Calculated properties

Within r²SCAN, AlAs (F-43m) (in compression along [100], other stresses relaxed) is found to have a bond distance r_Al–As (bond stretched most by the load, compressive strain 0%) of 2.457 Å, a bond distance r_Al–As (bond stretched most by the load, compressive strain 0.8%) of 2.455 Å, a bond distance r_Al–As (bond stretched most by the load, compressive strain 2%) of 2.452 Å, a bond distance r_Al–As (bond stretched most by the load, compressive strain 4%) of 2.448 Å, a bond distance r_Al–As (bond stretched most by the load, compressive strain 6%) of 2.445 Å and a bond distance r_Al–As (bond stretched most by the load, compressive strain 8%) of 2.442 Å.